Compound; Symmetry; Case; Theory; Result
CsCl-type RuAl; -; -; DFT-PBEsol; "electron-phonon coupling strength λ 0.369; 300 K electron mean free path 8.787 nm"
wurtzite CdS; P63mc, no. 186; +1% equibiaxial strain in (0001); Stillinger-Weber (force field); "ΔE vs. the undeformed cell 2.115 meV atom⁻¹; avg. in-plane stress (+ = tension) 1.343 GPa"